Calculations on orthorhombic Y2Pt3CuGe4 [C222, no. 21] with BEEF-vdW (remark: doubtful: it relaxed to a cell whose proportions differ from the given one's by over 8%) yield an electronic density of states near the Fermi level (within about 0.4 eV) of 0.469 states/eV per atom.
With GAM, we obtain for neutral Li_i in monoclinic Pb4Sn3S5Se2 [Cm, no. 8] (42 atoms per supercell, pure elements as reference) (remark: doubtful: it includes the strain energy of another functional's geometry) a defect formation enthalpy ΔHf of 0.58 eV.
Calculations on WMo2O8 [P-3m1] with r2SCAN+rVV10 yield an electronic density of states near the Fermi level (within about 0.4 eV) of 0.272 states/eV per atom.
With LDA, we obtain for the (001) surface of BaPdZn2 [Cmcm] (15.1 Å film) an electronic density of states near the Fermi level (within about 0.2 eV) of 0.523 states/eV per atom.
With PBEsol, we obtain for a neutral Nb interstitial in NiNbGe2 [P4/nmm] (32-atom cell) a largest local magnetic moment (spin contribution) of 0.000 Bohr magnetons.
Calculations on a 2D sheet of HfZr2S3Se3 with PBEsol yield an IP of 5.72 eV.
With rVV10, we obtain for a 2D sheet of monoclinic NbSn2S4Se2 [C2/m, no. 12] (3 layers thick) a workfunction of 5.75 eV.
Calculations on La2Zn5Al3 [C222] with HSE06 yield an electronic density of states near the Fermi level (within about 0.4 eV) of 0.348 states/eV per atom.
Calculations on tetragonal Ca4YSe5 [I4/m, no. 87] with TASK yield an electronic density of states near the Fermi level (within about 0.2 eV) of 0.239 states/eV per atom.
Calculations on the trigonal TaWMo2C4(11-20) surface [P3m1, no. 156] (5.8 Å thick) with HSE06 (remark: doubtful: it includes the strain energy of another functional's geometry) yield a surface energy γ of 3.59 J/m².
With SOGGA, we obtain for the (110) surface of CaCuBi [F-43m] (9.3 Å film) an electronic density of states near the Fermi level (within about 0.2 eV) of 0.136 states/eV per atom.
Calculations on the tetragonal ordered MgS0.5Te0.5(110) surface [I-42d, no. 122] (10.7 Å thick) with HSE06 yield a surface energy γ of 0.45 J/m².
Calculations on orthorhombic Au4Al [Cmmm, no. 65] with r2SCAN yield a formation energy from the elements of -0.19 eV/atom.
With PBEsol, we obtain for the tetragonal Cs2OsO2Cl4(100) surface [I4/mmm, no. 139] (10.8 Å thick) an electron affinity of 4.46 eV.
With PBEsol, we obtain for Ga_Hg in monoclinic ordered Cd0.75Hg0.25S [Pm, no. 6] (1 of 4 replaced) a calculated maximum bandgap in the neighbourhood of the Fermi energy of 0.683 eV and a calculated energy gap between occupied and unoccupied states of 0.000 eV.
With r2SCAN+rVV10, we obtain for the tetragonal AgF2(100) surface [I4/mcm, no. 140] (8.3 Å thick) an electron affinity of 7.22 eV.
Calculations on the (10-10) surface of NiAs-type NbS [P63/mmc] (14.1 Å film) with r2SCAN yield a workfunction of 4.15 eV.
With r2SCAN, we obtain for Nb_Mo in cubic Mo6GaSi [Pm-3, no. 200] (1 of 24 replaced) a length of lattice vector a of 4.920 Å, an average nearest-neighbor distance at the 14-coordinate dopant site of 2.868 Å and a ΔV/V (per-atom volumes) of 0.495 %.
With LDA, we obtain for neutral Y_Pd (13-fold site) in trigonal CaYPd8B2 [P-31m, no. 162] (36 atoms per supercell, pure elements as reference) (remark: doubtful: it includes the strain energy of another functional's geometry) a defect formation enthalpy ΔHf of 0.25 eV.
With r2SCAN, we obtain for neutral Fe_Cr in tetragonal Fe2CrCSn [P4/mmm, no. 123] (30 atoms/cell) an electronic density of states near the Fermi level (within about 0.4 eV) of 0.652 states/eV per atom, an electron spin polarization in an energy window around EF of -23.99 %, a M_tot per cell of 39.03 Bohr magnetons and a largest local magnetic moment (spin contribution) of 2.355 Bohr magnetons.
With HISS, we obtain for a 2D sheet of monoclinic ordered Sn0.5Ge0.5Se [P21/m, no. 11] (1-layer slab) a calculated Eg of 1.84 eV.
With HSE06, we obtain for the (110) surface of Ru4FeIr4 [I4/mmm] (11.3 Å film) (remark: doubtful: it includes the strain energy of another functional's geometry) a surface energy γ of 3.18 J/m².
Calculations on monoclinic ordered Hg0.75Cd0.25Se0.25S0.25Te0.5 [Pm, no. 6] with PET-OMat-S (machine-learned potential) yield a shear sound speed (polycrystalline) of 1.383 km s⁻¹ and a Debye temperature from elastic constants of 144.9 K.
Calculations on the tetragonal ScZr4N4(001) surface [I4/m, no. 87] (6.8 Å thick) with HSE06 yield an electronic density of states near the Fermi level (within about 0.2 eV) of 0.290 states/eV per atom.